First-principles data

1. BrCaNSr (P3̄m1): DFT-LDA Debye temperature Θ_D from the average sound velocity 354.0 K
2. BaNaP (P4/nmm): DFT (PBEsol) Debye temperature Θ_D from the average sound velocity 249.9 K
3. AlNi₂Sc (P4/mmm): DFT (PBEsol) Debye temperature Θ_D from the average sound velocity 397.6 K
4. Cs2CdH4 (I4/mmm): WC Debye temperature Θ_D from the average sound velocity 196.6 K
5. Be₃CdTe₆Zn₂ (P3m1): DFT (PBEsol) Debye temperature Θ_D from the average sound velocity 244.2 K
6. O₆SbTeTl (P312): DFT (PBEsol) Debye temperature Θ_D from the average sound velocity 264.7 K
7. MoN₂WZr (Cc): DFT (PBEsol) Debye temperature Θ_D from the average sound velocity 505.5 K
8. Al₂AsSb (P4̄m2), SL with (m, n) = (1, 1): PET-OMat-S (machine-learned potential) Debye temperature Θ_D from the average sound velocity 320.9 K
9. CuSiAsS (R3m): r2SCAN meta-GGA Debye temperature Θ_D from the average sound velocity 393.8 K
10. BCu₂InSe₄ (I4̄): SG4 Debye temperature Θ_D from the average sound velocity 275.5 K
11. PdRh₂Ti (P4/mmm): HSE06 hybrid DFT Debye temperature Θ_D from the average sound velocity 480.3 K
12. W2Ti2Si3Ge (Pm): DFT (PBEsol) Debye temperature Θ_D from the average sound velocity 434.6 K
13. BiF₆HgK (P6̄): DFT (PBEsol) Debye temperature Θ_D from the average sound velocity 233.5 K
14. AlInO₇Si₂ (C2): DFT (PBEsol) Debye temperature Θ_D from the average sound velocity 600.9 K
15. Al₂AsCuTe₂ (I4̄m2): DFT-LDA Debye temperature Θ_D from the average sound velocity 280.3 K
16. MoNi₂Pt₂ (C2/m): HSE06 hybrid DFT Debye temperature Θ_D from the average sound velocity 370.9 K
17. D022 Al₃Nb: DFT (PBEsol) Debye temperature Θ_D from the average sound velocity 643.0 K
18. MgH2CdO2Cl2 (P3m1): DFT (PBEsol) Debye temperature Θ_D from the average sound velocity 281.6 K
19. Br₄FeLi (I4̄): DFT (PBEsol) Debye temperature Θ_D from the average sound velocity 101.9 K
20. Cd6SeTe5 (R3): DFT (PBEsol) Debye temperature Θ_D from the average sound velocity 160.8 K
21. InGaNSb (Pmn21): DFT (PBEsol) Debye temperature Θ_D from the average sound velocity 267.1 K
22. RuIn2 (Fddd): DFT (PBEsol) Debye temperature Θ_D from the average sound velocity 293.8 K
23. InGaAlAs3 (Pmm2): PET-OMat-S (machine-learned potential) Debye temperature Θ_D from the average sound velocity 296.4 K
24. ClGaHg (P3m1): rev-vdW-DF2 Debye temperature Θ_D from the average sound velocity 92.07 K